Computed values

With r2SCAN+U, we obtain for Sr3Co2O6 (C2/m, no. 12) an E_form of -2.26 eV/atom.